Q: What does r2SCAN give for zinc blende aluminum arsenide (No. 216) (biaxial ε∥ = -2%, (111) plane)?
A: The energy difference ΔE with respect to the unstrained lattice is 10.23 meV/atom and the ⟨σ∥⟩ (tension positive) is -3.683 GPa.

Q: What does optB88-vdW give for CdPb2Se4Sn (No. 160)?
A: The directionally averaged hole effective mass (harmonic mean) is 0.254 m0.

Q: What does r2SCAN give for In5N2As3 (Imm2)?
A: The volume is 22.5 Å^3/atom.

Task: estimate the SevenNet-0 (machine-learned potential) result for C2GeSc6Si (No. 225) (+1.6% biaxial strain in (001), no Poisson relaxation) (remark: without LO-TO splitting).
Answer: maximum zone-center phonon frequency (no LO-TO splitting) 572 1/cm